Computed values

orthorhombic Mn2TiO4 [Fddd] by r2SCAN+U => net magnetization 0.00 Bohr magnetons per atom [experimental value: Mn2TiO4 (spinel, Fd-3m): saturation moment per atom 0.0643 μB]
tetragonal BaTh2S4 [I-42d] by r2SCAN meta-GGA => net magnetization 0.00 Bohr magnetons per atom
hexagonal LuRu3SiB [P6/mmm] by r2SCAN meta-GGA => average volume per atom 14.3 Å³/atom
orthorhombic ThRhGe [Pnma] by GGA-PBEsol => density ρ 11.46 g/cm3, D(EF) 0.59 per eV per atom
trigonal Li7ZrN2 [P-3m1] by r2SCAN meta-GGA => density ρ 1.70 g/cm3, E_compound − E_competing phases 81 meV per atom, E_coh per atom 3.21 eV/atom, D(EF) 0.26 per eV per atom
hexagonal Ti3SnV2S4 [P-6m2] by GGA-PBE => average volume per atom 15.5 Å³/atom
YTeCl [Pmmn] by r2SCAN+rVV10 => average volume per atom 32.9 Å³/atom
hexagonal YBi3 [P63/mmc] by r2SCAN meta-GGA => net magnetization 0.00 Bohr magnetons per atom
KNaS [Pnma] by r2SCAN meta-GGA => E_f -1.30 eV/atom
tetragonal LuTaTc2 [P4/mmm] by r2SCAN meta-GGA => net magnetization 0.00 Bohr magnetons per atom
monoclinic Na2Al2O(BO3)2 [Cm] by r2SCAN+rVV10 => calculated smallest direct gap 5.10 eV
CaAl2Si2-type BaMg2As2 by HSE06 hybrid DFT => net magnetization 0.00 Bohr magnetons per atom
Co5NiPt2 [P4/mmm] by r2SCAN meta-GGA => E_f -0.08 eV/atom
monoclinic Sr3Al2P4 [C2/c] by r2SCAN+rVV10 => average volume per atom 24.7 Å³/atom
tetragonal Ba2Bi [I4/mmm] by r2SCAN+rVV10 => average volume per atom 44.3 Å³/atom
orthorhombic KMnCl3 [Pnma] by r2SCAN+U+rVV10 => density ρ 2.73 g/cm3, E_compound − E_competing phases 7 meV per atom [experimental value: KMnCl3 (tetragonal perovskite): density 2.67 g/cm³ (flotation in toluene)]